Calculated properties

r2SCAN+D3(BJ) predicts that C22H18Cl2N2Pd [P-1] (at 2 GPa) has a lowest optical-branch frequency at the BZ center (negative for an imaginary mode) of 63.31 cm^-1. SevenNet-0 (machine-learned potential) gives monoclinic CoCuInSb [P2/m, monoclinic] a lowest optical-branch frequency at the BZ center (negative for an imaginary mode) of 43.03 cm^-1. PET-OMat-S (machine-learned potential) predicts that tetragonal Sc₅Ag₄Si [P4/mmm, tetragonal] has a lowest optical-branch frequency at the BZ center (negative for an imaginary mode) of 38.76 cm^-1. SevenNet-0 (machine-learned potential) gives monoclinic Li₂Y₂SiS₆ [Cc, monoclinic] a lowest optical-branch frequency at the BZ center (negative for an imaginary mode) of 39.00 cm^-1. PET-MAD-S 1.6 (machine-learned potential) gives cubic BaPtSn [P2₁3, cubic] a lowest optical-branch frequency at the BZ center (negative for an imaginary mode) of 42.83 cm^-1. PET-OMAD-S (machine-learned potential) gives Cs2KRbSe6 [Cm] a lowest optical-branch frequency at the BZ center (negative for an imaginary mode) of 28.97 cm^-1. PBEsol gives tetragonal AgBSe₂ [I4̄2d, tetragonal] a lowest optical-branch frequency at the BZ center (negative for an imaginary mode) of 22.13 cm^-1, an orientationally averaged electronic relative permittivity ε_r,∞ of 9.375 and an orientationally averaged refractive index in the long-wavelength limit of 3.062. PET-MAD-S 1.6 (machine-learned potential) predicts that monoclinic Cd₆S₃SeTe₂ [Cm, monoclinic] has a lowest optical-branch frequency at the BZ center (negative for an imaginary mode) of 23.73 cm^-1. PET-OMat-S (machine-learned potential) predicts that BSiAsN4 [R3] has a lowest optical-branch frequency at the BZ center (negative for an imaginary mode) of 154.4 cm^-1. MACE-MPA-0 (machine-learned potential) gives orthorhombic WPt₂Co [Cmcm, orthorhombic] a lowest optical-branch frequency at the BZ center (negative for an imaginary mode) of 68.57 cm^-1. PBEsol gives Sr2IrRhZn4 [Amm2] a lowest optical-branch frequency at the BZ center (negative for an imaginary mode) of 59.22 cm^-1. MACE-MPA-0 (machine-learned potential) predicts that orthorhombic CeRu₂BP [Cmcm, orthorhombic] has a lowest optical-branch frequency at the BZ center (negative for an imaginary mode) of 83.16 cm^-1.